Simulation summary

We ran DFT-r2SCAN on a neutral selenium vacancy (V_Se) (site 4 of 5) in Sn2BiSbSe5 [#8] (36-atom cell, from the pure elements) and found that its defect formation energy is 1.65 eV.

When a neutral Al-on-Pd antisite in HfPdNiAl [P-6m2] (32-atom cell, from the pure elements) is calculated with PET-OMat-S (machine-learned potential), the defect formation energy is 0.91 eV.

We ran DFT-PBEsol on a neutral ruthenium vacancy (V_Ru) in ScRu2P2 [#139] (25-atom cell, from the pure elements) and found that its defect formation energy is 1.66 eV.

We ran DFT-PBEsol on a neutral Si interstitial in U4Re7Si6 [Im-3m] (34-atom cell, from the pure elements) and found that its defect formation energy is 3.30 eV.

We ran DFT-PBEsol on a neutral Au vacancy (next to 5 Sb and 1 Sn) in Au3SnSb2 [I4/mmm] (30-atom cell, from the pure elements) and found that its defect formation energy is 0.38 eV.

When neutral antisite nickel on the cobalt sublattice (Ni_Co) (next to 8 Co, 2 Cu and 2 Ni) in Co4NiCu [#146] (24-atom cell, from the pure elements) is calculated with DFT-r2SCAN, the defect formation energy is 0.01 eV.

When neutral antisite ruthenium on the zinc sublattice (Ru_Zn) in VRu2Zn [#225] (32-atom cell, from the pure elements) is calculated with SevenNet-0 (machine-learned potential), the defect formation energy is 0.76 eV.

We ran r²SCAN+SOC on neutral antisite palladium on the lanthanum sublattice (Pd_La) in LaPd7 [#225] (32-atom cell, Pd-rich) (remark: doubtful: it includes the strain energy of another functional's geometry) and found that its defect formation energy is 0.70 eV.

We ran DFT-PBEsol on a neutral oxygen vacancy (V_O) (site 2 of 3) in Sr3CaFe4O12 [#123] (40-atom cell, from the pure elements) and found that its defect formation energy is 2.13 eV.

When a neutral Mo vacancy (site 2 of 2) in Mo2V2S7Se [P3m1] (36-atom cell, from the pure elements) is calculated with HSE06+D3(BJ) (remark: doubtful: it includes the strain energy of another functional's geometry), the defect formation energy is 7.28 eV.

When a neutral Mg-on-Sn antisite in MgSnSi2O6 [C2/c] (60-atom cell, from the pure elements) is calculated with r²SCAN+D3(BJ)-ATM, the defect formation energy is -2.82 eV.

We ran DFT (LDA) on a neutral Pd vacancy (next to 4 Hf and 8 Pd) in HfFePd6 [P4/mmm] (32-atom cell, from the pure elements) and found that its defect formation energy is 2.06 eV.

We ran r²SCAN+rVV10 on a neutral Se-on-S antisite in Pb4SSe2Te [P2/m] (32-atom cell, from the pure elements) and found that its defect formation energy is 0.00 eV.

We ran DFT-r2SCAN on a neutral native rubidium interstitial (Rb_i) in RbFeGaF6 [#149] (27-atom cell, from the pure elements) and found that its defect formation energy is 0.19 eV.

We ran DFT-r2SCAN on a neutral native tantalum interstitial (Ta_i) in RbTaP2O8 [#12] (36-atom cell, from the pure elements) and found that its defect formation energy is 4.69 eV.

We ran DFT-PBEsol on a neutral Ti vacancy (site 4 of 5) in Ti5V3C4 [Cm] (36-atom cell, from the pure elements) and found that its defect formation energy is 4.72 eV.

When a neutral magnesium vacancy (V_Mg) (site 2 of 3) in Mg3CdZn4S8 [#156] (64-atom cell, from the pure elements) is calculated with DFT-HSE06 (remark: doubtful: it includes the strain energy of another functional's geometry), the defect formation energy is 6.47 eV.

When neutral antisite cadmium on the lead sublattice (Cd_Pb) (site 2 of 2) in Pb3Cd2S5 [#12] (30-atom cell, from the pure elements) is calculated with DFT-r2SCAN, the defect formation energy is -0.03 eV.

When a neutral Te-on-Pd antisite (next to 2 Sb and 4 Te) in Pd2SbTe3 [P-3] (36-atom cell, from the pure elements) is calculated with MS-B86bl (remark: doubtful: it includes the strain energy of another functional's geometry), the defect formation energy is 1.55 eV.

When neutral antisite nickel on the tin sublattice (Ni_Sn) (site 3 of 3) in Sr2PdNi3Sn4 [#115] (30-atom cell, from the pure elements) is calculated with GAM (remark: doubtful: it includes the strain energy of another functional's geometry), the defect formation energy is 1.15 eV.

We ran DFT-PBEsol on a neutral antimony vacancy (V_Sb) in Cu2MnSbS4 [#121] (32-atom cell, from the pure elements) and found that its defect formation energy is 0.72 eV.

We ran rev-vdW-DF2 on neutral antisite titanium on the molybdenum sublattice (Ti_Mo) in Ti3MoAl2 [#164] (54-atom cell, from the pure elements) (remark: doubtful: it includes the strain energy of another functional's geometry) and found that its defect formation energy is 0.73 eV.

We ran DFT-r2SCAN on a neutral Co vacancy (site 1 of 4) in TiTa2NbCo8 [Pmm2] (24-atom cell, from the pure elements) (remark: doubtful) and found that its defect formation energy is 2.23 eV.

We ran HSE06+D3(BJ) on a neutral zirconium vacancy (V_Zr) in ZrNbTe4 [#164] (24-atom cell, from the pure elements) (remark: doubtful: it includes the strain energy of another functional's geometry) and found that its defect formation energy is 5.73 eV.